DFT results

crystal, symmetry, system, functional, remark, substitution energy E_sub [eV]
Sc4Te4Se, "C2/m, #12", "point defect Br(Te) (5-fold site), 1 of 12 replaced", DFT-PBEsol, -, -0.19
Ge7Si7C2, P1, "O substituting for C (next to 4 Si), 1 in 4", DFT (LDA), doubtful: it includes the strain energy of another functional's geometry, -3.81
Cu2InBi2Se2O4, "I4/mmm, #139", "point defect Sn(Bi), 1 of 8 replaced", r2SCAN+rVV10, -, 0.05
CsK2Sb, "Fm-3m, #225", "point defect Na(Cs), 1 of 8 replaced", DFT-HSE06, -, 0.46
2H-MoSe2, -, "point defect Zr(Mo), 1 of 8 replaced", MS0, doubtful: it includes the strain energy of another functional's geometry, -0.58
Pd3NiSe6, "R3, #146", "point defect S(Se) (site 1 of 2), 1 of 24 replaced", optB88-vdW, doubtful: it includes the strain energy of another functional's geometry, -0.38
Nb3Si2, P4/mbm, "Cd substituting for Si, 1 in 12", vdW-DF3-opt1, doubtful: it includes the strain energy of another functional's geometry, 2.47
Cd2P3I, C2/c, "Br substituting for I, 1 in 6", PET-MAD-S 1.6+D3(BJ) (machine-learned potential), -, -0.44
Cd8S5Te3, Cm, "P substituting for S (site 5 of 5), 1 in 10", PET-OMat-S (machine-learned potential), -, 1.56
ordered Sn0.25Ge0.75Te, "Pm, #6", "point defect Cu(Ge) (site 2 of 3), 1 of 12 replaced", vdW-DF2, doubtful: it includes the strain energy of another functional's geometry, 0.56
NiCu2Al3, "P4/mmm, #123", "point defect Co(Cu), 1 of 8 replaced", r2SCAN+rVV10, -, -0.82
Ga2S2Te, "I41md, #109", "point defect Be(Ga), 1 of 16 replaced", SevenNet-0 (machine-learned potential), -, -0.09
Ti2ZnSn, "P4/mmm, #123", "point defect Al(Sn), 1 of 8 replaced", SOGGA11, -, 0.20
NbSe2, "P-6m2, #187", "point defect Sn(Se) (site 4 of 4), 1 of 24 replaced", SevenNet-0 (machine-learned potential), doubtful: it includes the strain energy of another functional's geometry, 1.44
Mg4La2PtPd, Amm2, "Ba substituting for La (next to 10 Mg and 3 Pd), 1 in 6", DFT-HSE06, -, 0.74
HfCoGe2, "P4/nmm, #129", "point defect Ti(Hf), 1 of 8 replaced", DFT-r2SCAN, -, 0.40
ordered RbSbS0.5Se1.5, "P1, #1", "point defect P(Se) (site 1 of 3), 1 of 12 replaced", MS-B86bl, doubtful: it includes the strain energy of another functional's geometry, 1.82
SrCu2SiS4, I-42m, "Sb substituting for Si, 1 in 4", DFT (LDA), doubtful: it includes the strain energy of another functional's geometry, 3.11
Ca4PdN2, "Cmcm, #63", "point defect Sc(Ca) (4-fold site), 1 of 16 replaced", DFT-HSE06, doubtful: it includes the strain energy of another functional's geometry, -0.84
Ta3WO6, "R3, #146", "point defect Hf(Ta) (site 3 of 3), 1 of 12 replaced", DFT-HSE06, "doubtful: the cells may differ in a second way, such as a distortion that only some of them made, so their differences needn't come from the stated change", -3.23
pyrite-type PdF2, -, "point defect Sb(Pd), 1 of 8 replaced", optB88-vdW, doubtful: it includes the strain energy of another functional's geometry, -2.78
hexagonal GeSb4Te7, P-3m1, "Ti substituting for Ge, 1 in 4", DFT-HSE06, doubtful: it includes the strain energy of another functional's geometry, -1.15
β-MoGe2, -, "point defect Al(Ge), 1 of 18 replaced", GAM, doubtful: it includes the strain energy of another functional's geometry, -0.12
Sr2PdCu4Sb3, C222, "Bi substituting for Sb (4-fold site), 1 in 9", r2SCAN+SOC, doubtful: it includes the strain energy of another functional's geometry, 0.67